{"compound": "PtGe2", "space_group": "Pnnm", "system": "(010) surface, 6.2 Å film", "method": "optB86b-vdW", "density of states within about 0.2 eV of the Fermi level [states/eV per atom]": 0.531}
{"compound": "NiSi2", "space_group": "Fm-3m", "system": "(111) surface, 15.7 Å film", "method": "PET-OMat-S (machine-learned potential)", "surface energy [J/m²]": 1.1}
{"compound": "MgGeTi2O6", "space_group": "R3", "method": "PBEsol+U", "calculated band gap [eV]": 1.8}
{"compound": "cubic La2O3", "method": "r2SCAN", "formation energy [eV per atom]": -3.8, "measured": "La2O3 (hexagonal, P-3m1): formation enthalpy = -1794.2 kJ/mol"}
{"compound": "InTiF4", "space_group": "P-43m", "system": "neutral Ti antisite on the In site, 24-site supercell", "method": "PBEsol", "mean outward shift of the defect site's first shell of neighbours [Å]": -0.561, "largest shift of a host atom [Å]": 0.561}
{"compound": "ZrPI", "space_group": "P3m1", "system": "sheet, 4 layers", "method": "PET-OMat-S+D3(BJ) (machine-learned potential)", "cleavage energy [J/m²]": 0.5}
{"compound": "SiC", "space_group": "C2", "method": "PBE", "density of states within about 0.4 eV of the Fermi level [states/eV per atom]": 0.196}
{"compound": "Mg3In2SiO8", "space_group": "P1", "system": "neutral In vacancy (site 1 of 2), 28-site supercell", "method": "r2SCAN", "mean outward shift of the defect site's first shell of neighbours [Å]": 0.163, "largest shift of a host atom [Å]": 0.280}
{"compound": "Hf4PdCd", "space_group": "C2/m", "system": "(100) surface, 17.8 Å thick layer", "method": "r2SCAN", "density of states within about 0.2 eV of the Fermi level [states/eV per atom]": 0.999}
{"compound": "ZnTe", "space_group": "F-43m", "system": "(110) surface, 4.4 Å film", "method": "HSE06@PBE", "electron affinity [eV]": 2.8, "measured": "ZnTe (F-43m): electron affinity = 3.5 eV (300 K)"}
{"compound": "Mg4SiGe", "space_group": "P4/mmm", "system": "(101) surface, 10.9 Å thick layer", "method": "r2SCAN", "electron affinity [eV]": 2.6}
{"compound": "Hf2Se3S", "system": "ultrathin sheet", "method": "PBEsol", "calculated band gap [eV]": 0.5}